First-principles data

potassium gold phosphide (K₂AuP) (space group Cmcm), Sr-on-K substitution, at the chemical potential limit most favorable to the defect by r²SCAN+rVV10 with HSE06 band edges => defect formation energy at mid-gap 0.23 eV
yttrium iridium oxide (Y₆IrO₁₂) (space group R3̄), (0001) surface plane, terminated by 3 O, with 3 O and 3 Y beneath by r²SCAN => on-site magnetic moment μ of the outermost Ir atoms 1.14 μB
β-Si₃N₄ (space group P6₃/m), defect pair of a Ge-on-Si substitution and a Ti-on-Si substitution by r²SCAN (remark: Ge_Si–Ti_Si(-3) has rearranged away from the named sites; some electrons of Ge_Si–Ti_Si(-3) may be the host's own) => pairing energy (Ge_Si⁻² + Ti_Si⁻¹ → (Ge_Si-Ti_Si)⁻³, > 0 is attractive) -0.59 eV
monoclinic HfO₂ (space group P2₁/c), defect pair of a C-on-O substitution and a Lu-on-Hf substitution by r²SCAN => relative energy of the most stable configuration found at 3.84 Å separation (q = -3, closest pair set to zero) -0.51 eV, relative energy of the most stable configuration found at 4.02 Å separation (q = -3, closest pair set to zero) -0.47 eV, relative energy of the most stable configuration found at 4.24 Å separation (q = -3, closest pair set to zero) -0.46 eV, relative energy of the most stable configuration found at 4.36 Å separation (q = -3, closest pair set to zero) -0.51 eV, relative energy of the most stable configuration found at 4.45 Å separation (q = -3, closest pair set to zero) -0.46 eV, relative energy of the most stable configuration found at 4.49 Å separation (q = -3, closest pair set to zero) -0.34 eV
intermetallic Y₅Pt₃(101̄1) slab (space group P6₃/mcm), terminated by a half layer of Y, with Pt beneath by r²SCAN => mean in-plane tensile surface stress 0.8 N/m
barium gallium oxide (Ba₄Ga₂O₇) (space group P2₁/c), O self-interstitial by r²SCAN with HSE06 band edges (remark: further charges may be stable) => unpaired-electron count n_unp at a net charge of +1 1, unpaired-electron count n_unp at a net charge of 0 0.00, unpaired-electron count n_unp at a net charge of -2 0.00
Sc₄As₃Se (space group Cmmm) by r²SCAN => volume 20 Å3/atom
Bi2GeS4 (space group R-3m), S vacancy, site 6c at 0 0 0.13, in the growth that favours it most by r²SCAN+rVV10 with HSE06 band edges (remark: further charges may be stable; By its imaginary polar vibration the perfect crystal would distort at 0 K, and these numbers are for the undistorted form) => formation energy at the VBM for charge state +2 -1.05 eV, formation energy at the VBM for charge state 0 1.09 eV
Si, defect pair of substitutional Pt and H at an interstitial site by HSE => pairing energy (p-type limit, E_F = E_v, > 0 is attractive) 0.77 eV, pairing energy (E_F = E_v + E_g/2, > 0 is attractive) 1.45 eV, pairing energy (n-type limit, E_F = E_c, > 0 is attractive) 1.49 eV, pairing energy (neutral defects, > 0 is attractive) 1.83 eV
Ga₂Cu₂SeS₃ (space group C2), Dy-on-Cu substitution, at the chemical potential limit most favorable to the defect by r²SCAN with HSE06 band edges (remark: further charges may be stable) => defect formation energy at mid-gap 2.76 eV
strontium rhodium oxide (SrRh₂O₆) (space group P3̄1m), (101̄0) surface plane, terminated by a half layer of SrO₂, with Rh beneath, from the bulk band edges by HSE => conduction band minimum below the vacuum level 4.7 eV
ordered Mg₀.₂₅Cd₀.₇₅Se (space group P4̄3m), Nd-on-Cd substitution, at the chemical potential limit most favorable to the defect by r²SCAN+rVV10 with HSE06 band edges => defect formation energy at mid-gap 0.72 eV
SnAsTe₃ (space group R3m) by r²SCAN+rVV10 => d_NN(As–Te) 2.85 Å, d_NN(Sn–Te) 2.93 Å
AgOCN (space group P21/m), (100) surface, ending in O over C, from the bulk band edges by HSE => conduction band minimum below the vacuum level 2.5 eV
niobium nitride (NbN) (space group I4₁md), (101) surface plane, N-terminated, with Nb beneath, from the bulk band edges by HSE => ionisation energy 4.6 eV
InAlSb2 (space group I-42d), Sn on In's site, in the growth that favours it most by r²SCAN+rVV10 with HSE06 band edges (remark: further charges may be stable) => formation energy at the VBM for charge state +1 -0.25 eV, formation energy at the VBM for charge state -1 2.21 eV